{"formula": "Ga3InBAs5", "sg": "R3m", "xc": "GFN1-xTB (tight binding)", "atomic volume [Å^3/atom]": 22}
{"formula": "SbS", "sg": "P-3m1", "xc": "vdW-DF3-opt1", "atomic volume [Å^3/atom]": 25}
{"formula": "Pt3Si", "sg": "C2/m", "xc": "DFT-PBEsol", "atomic volume [Å^3/atom]": 15}
{"formula": "Pt4Ti3", "sg": "I4/mmm", "case": "uniaxial [100] strain of +0.8%", "xc": "PET-MAD-S 1.6 (machine-learned potential)", "atomic volume [Å^3/atom]": 16}